Computed values

r2SCAN predicts that substitutional carbon on the oxygen site (CO) in cuprite (Cu₂O) (remark: this charge state isn't settled) has a distance from the C atom to its nearest neighbour, Cu (charge 0) of 1.80 Å and a displacement of the C atom from the lattice site (charge 0) of 0.26 Å.
LDA predicts that perovskite SrTiO3 with 3 Ca for Sr in 8 formula units (one quasi-random cell, stress-free, space group Pm, pseudocubic axes a ≤ b ≤ c) (remark: not checked against measurements; the perovskite cell's tilts and polarity may come from its cation order; the cell is polar, so this may be a frozen ferroelectric's response; omits the quantum motion that keeps real SrTiO3 non-polar; includes local shifts around the defects) has an ionic polarization from formal charges of 11.5 μC/cm².
HSE06 ΔSCF on r2SCAN+rVV10 geometries gives a surface Cl atom (bonded to Si; level with the surface's top heavy atom; one of 8 alike) of dimerized Si(100) (2×1) with a monolayer of Cl, one on each dimer atom a core-level Cl 2p3/2 binding energy (from the vacuum level, calibrated to one measured line) of 204.56 eV.
r2SCAN predicts that the O-site F dopant in amorphous InGaZnO (In/Ga/Zn = 3/2/1) (remark: a learned potential made the glass; not checked against measurements; some of its traps are shallow in r2SCAN, and may ionise in a larger cell) has a standard deviation over sites of the transition level (+1/-1) of 0.30 eV.
r2SCAN+rVV10 gives the reaction In(CH3)3(g) + H* → In(CH3)2* + CH4(g) (exchange with a surface group; the molecule's C atom bonds to the surface group's H atom, and the rest of the molecule stays on the surface) at a surface P atom on H-covered InP(001)-2×2 (one H on each dimer, 1.39 nm² cell) (remark: not checked against measurements) an adsorption energy before reaction (negative if bound) of -1.01 eV, a reaction energy (from the separated reactants to the separated products) of -1.75 eV and a reaction energy (from the separated reactants to the adsorbed products, before desorption) of -1.33 eV.
LAK on r2SCAN geometries gives an O atom (bonded to 2 Ga and 1 Zn; 3.53 Å from the defect) at interstitial H (charge -1; as H on metal; nearest metals Zn at 1.6 Å, Ga at 1.7 Å, Zn at 3.0 Å, Zn at 3.2 Å and Ga at 3.3 Å) in amorphous InGaZnO4 (remark: such values missed their lab check; a learned potential made the glass; usually not the lowest form at this charge) a quadrupole coupling C_Q of ¹⁷O of 3.72 MHz.
ωB97M-V//ωB97X-D3(BJ) gives the gas-phase ion-pair formation e⁻ + AlMe2(hfac) → AlMe(hfac)⁺ + CH3⁻ + e⁻ (hfac: hexafluoroacetylacetonato) (remark: not checked against measurements) a thermochemical threshold energy at 0 K of 9.49 eV.
HSE06 predicts that a near-interfacial V_Si center in a HfO₂-on-Si(001) stack (0.3 Å into the Si from interface 1, the upper (001) face of Si against HfO2, at a site bonded to 2 O + 2 Si) (remark: one site in one model; includes a wider rearrangement of the stack; not converged with the cell's size; this method missed its lab check) has a transition level above valence band of Si (0/-2) of 1.13 eV, a transition level below conduction band of Si (0/-2) of 0.00 eV, a transition level above valence band of amorphous HfO2 (0/-2) of 3.30 eV and a transition level below conduction band of amorphous HfO2 (0/-2) of 2.25 eV.
r2SCAN gives an O atom (bonded to 2 In and 1 Ga; 3.67 Å from the defect) at interstitial H (charge +1; as a hydroxyl; nearest metals Ga at 2.4 Å, In at 2.4 Å, Ga at 2.6 Å, Ga at 2.6 Å and In at 2.8 Å) in amorphous InGaO_x (In/Ga = 2/1) (remark: not checked against measurements; a learned potential made the glass; includes a lasting rearrangement of the glass; without the cell's charged background, about 0.2 eV higher per unit of positive charge; with the core hole its sign may differ) an initial-state O 1s binding-energy shift (relative to its element's mean in the defect-free film) of 0.10 eV and an initial-state O 1s binding-energy shift (relative to the same atom without the defect) of 0.23 eV.
r2SCAN+rVV10 predicts that the band of the Hf-Cl stretch of Cl bonded to Hf (mixed with the skeletal bend at Hf bonded to three Cl and three O; skeletal bend at Hf bonded to Cl and six O; one mode per cell) at the reacting site after the step O-H* + HfCl4 → O-HfCl3* + HCl on hydroxylated monoclinic HfO₂(1̄11) slab carrying 2.3 bridging and 2.3 terminal OH groups per square nanometer (1.3 nm² cell) (remark: not checked against measurements; the product may have lower forms; less sure, as it couples to atoms that were held) has an infrared intensity (per cell, field normal to the surface) of 21 km/mol.
HSE06 (partly with r2SCAN force constants) + T-matrix and Boltzmann transport predicts that substitutional vanadium on the silicon site in beta-SiC (charge +1, no free-carrier scattering, 1e20 defects/cm³) (remark: the same calculation in r2SCAN missed its lab check on dopants that give free carriers; from a small supercell, whose images affect the defect strongly) has a mean phonon-defect scattering rate from the mass change alone (2 THz) of 0.047 ns⁻¹, a mean phonon-defect scattering rate from the mass change alone (3 THz) of 0.28 ns⁻¹, a mean phonon-defect scattering rate from the mass change alone (4 THz) of 1.1 ns⁻¹, a mean phonon-defect scattering rate from the mass change alone (6 THz) of 12 ns⁻¹, a mean phonon-defect scattering rate from the mass change alone (8 THz) of 71 ns⁻¹ and a mean phonon-defect scattering rate from the mass change alone (12 THz) of 36 ns⁻¹.
LAK ΔSCF on r2SCAN geometries predicts that a Ta atom (bonded to 6 N at 2.18 to 2.34 Å and 2 Ta at 2.77 to 2.82 Å; 2.3 Å into the electrode from the electrode's outer plane) in a stack of amorphous Al2O3 between TaN(001) electrodes with 4.8 more O per nm² (remark: atoms' shifts narrowly missed their lab check; one small model of the interface; the stack has a lower, rebuilt form) has a difference of the Ta 4f binding energy from that of gaseous TaF5 (the solid's counted from the Fermi level, and the gas's from the vacuum level) of -12.03 eV and a core-level Ta 4f binding-energy shift (relative to the mean line inside the electrode) of -0.39 eV.
LAK + Landauer transport predicts that the Cu-doped Σ5 (310)[001] symmetric tilt grain boundary in bcc Mo (substituting for Mo, 6.37 solute atoms per nm²) (remark: the same calculation in r2SCAN missed its lab check on pure metals' clean boundaries; the solute changed the boundary's structure; may not be converged) has a specific resistance added to the clean boundary's of 0.338 fΩ m², a specific resistance of 1.04 fΩ m², a mean electron reflection probability of 55.2 % and a Landauer conductance per area of 0.5306 ×10¹⁵ S/m².
scalar-relativistic CCSD(T) predicts that the isolated neutral Ag–Bi diatomic system (lowest electronic state found, relative to the separate atoms) (remark: not checked against measurements; lacks spin-orbit coupling, which matters here) has an interaction energy (1.2 Å apart) of 142.9 eV, an interaction energy (1.3 Å apart) of 92.58 eV, an interaction energy (1.4 Å apart) of 59.75 eV, an interaction energy (1.5 Å apart) of 38.21 eV, an interaction energy (1.6 Å apart) of 24.23 eV and an interaction energy (1.8 Å apart) of 9.117 eV.
PBEsol on r2SCAN geometries predicts that slip along [010] on the (001) plane of Ga₂O₃ [C2/m] (between atomic planes 0.72 Å apart, axes b < c < a) (remark: not checked against measurements) has a unstable stacking fault energy (relaxed only along the normal) of 592 mJ/m².
r2SCAN predicts that substitutional iron on the aluminum site (FeAl) in ordered Sc₀.₁₂₅Al₀.₈₇₅N [Cm] (an ordered alloy, on the 2a site with 4 N neighbours at a mean 1.91 Å) has a distance from the Fe atom to its nearest neighbour, N (charge +3) of 1.75 Å, a displacement of the Fe atom from the lattice site (charge +3) of 0.02 Å, a distance from the Fe atom to its nearest neighbour, N (charge +2) of 1.81 Å, a displacement of the Fe atom from the lattice site (charge +2) of 0.03 Å, a distance from the Fe atom to its nearest neighbour, N (charge +1) of 1.85 Å and a displacement of the Fe atom from the lattice site (charge +1) of 0.00 Å.
r2SCAN predicts that the asymmetric 27.8° grain boundary (2 -8 7)/(-10 4 1) (Σ13) in fcc Cu has an excess volume per area of 0.16 Å and a shortest Cu-Cu distance of 2.30 Å.
r2SCAN+rVV10 gives the reaction O-H* + (O)2AlMe* → (O)3Al* + CH4 (later ligand exchange; following O-H* + AlMe3 → O-AlMe2* + CH4 and then O-H* + O-AlMe2* → (O)2AlMe* + CH4; the grafted Al is bonded to two O and one OH of the surface) on OH-covered a-SiO₂ with 4.1 OH nm⁻² (1.45 nm² cell) (remark: this method missed its lab check on barriers; one patch of a glass that a learned potential made) an activation barrier of 0.98 eV.
r2SCAN predicts that a single O atom inserted into amorphous WN (in one cell, at the most stable site, with nearby atoms W 1.98, W 2.07, W 2.14 Å away) (remark: a learned potential made the glass) has a vibrational frequency of O in the fixed host (lowest of three modes) of 446 cm⁻¹, a vibrational frequency of O in the fixed host (middle of three modes) of 561 cm⁻¹ and a vibrational frequency of O in the fixed host (highest of three modes) of 678 cm⁻¹.
optB88-vdW//r2SCAN+rVV10 gives the reaction [C5H7O2]* + Hf(NO3)4 → NO3* + [C5H7O2]Hf(NO3)3 at a full inhibitor layer of acetylacetone (enol) (bound by Hacac + NH2* → C5H7O2* + NH3; 3.4 per nm²) on a-Si₃N₄ surface bearing 4.3 NH₂ groups and 4.3 NH groups per nm² (1.16 nm² cell) (remark: not checked against measurements; a higher saddle may lie on the way; from a constrained structure, not a true saddle; its edge-sharing tetrahedra may be unusually reactive; one patch of a glass that a learned potential made; the slab has a lower form) a transition-state energy (relative to the separated reactants) of 2.58 eV and an activation barrier (from the adsorbed state) of 4.28 eV.
CCSD(T)//ωB97X-D3(BJ) predicts that the gas-phase ion-pair formation e⁻ + TeCl(NEtMe) → TeCl⁻ + NEtMe⁺ (rearranged) + e⁻ (remark: not checked against measurements) has a thermochemical threshold energy at 0 K of 4.92 eV.
a collision-limit estimate on ωB97M-V//PBE0-D3(BJ) predicts that the gas-phase reaction GaMe2(OiPr) → GaMe(OiPr) + Me (remark: not checked against measurements) has a log10 of an upper bound on the high-pressure rate constant in s⁻¹ (200 °C) of -16.6, a log10 of an upper bound on the high-pressure rate constant in s⁻¹ (300 °C) of -10.5 and a log10 of an upper bound on the high-pressure rate constant in s⁻¹ (400 °C) of -6.3.
optB88-vdW//rev-vdW-DF2 gives an adlayer of Cp on N-terminated ε-TaN(10-11) (1.12 nm² cell) (remark: not checked against measurements) a mean formation energy per adsorbate (0.9 per nm², against CH4(g) and H2(g)) of 3.67 eV, a mean formation energy per adsorbate (1.8 per nm², against CH4(g) and H2(g)) of 3.74 eV and a mean formation energy per adsorbate (3.6 per nm², against CH4(g) and H2(g)) of 3.96 eV.
PBE0-D3(BJ)//ωB97X-D3(BJ) predicts that the gas-phase ion-pair formation e⁻ + SeCl(SMe) → SeCl⁻ + SMe⁺ + e⁻ (remark: not checked against measurements) has a thermochemical threshold energy at 0 K of 9.25 eV.